Crystal, Space group, Functional, Remark, Calculated band gap [eV]
Zr₁₀Ru₃N₆, "I4/mmm, #139", r2SCAN, -, 0.0
BaSr2Cu2Sc2O5Se2, I4/mmm, HSE06, -, 2.8
NaInSn₂Se₂S₄, "C2/m, #12", HSE06, -, 2.0
CuHgBe2GaTe5, C2221, HSE06, -, 1.6
Nd₄Si₄O₅N₆, "P2₁3, #198", r2SCAN, 4f levels left out, 4.0
KBa₃Ga₅Se₁₀Cl₂, "P1, #1", G0W0 with spin-orbit coupling, -, 3.9
Sn2SiSe4, P212121, r2SCAN+rVV10, -, 1.6
GeSi₃O₈, "P-4, #81", HSE06, -, 7.0
TlLaMo₂O₈, "I-4, #82", HSE06, -, 3.3
RbZr₄N₅, "R-3m, #166", r2SCAN+rVV10, -, 0.0
NaSiBO₄, "P1, #1", HSE06, -, 7.4
Cs₂Ba₂Ca₃H₈S₂, "I4/mmm, #139", HSE06, -, 3.5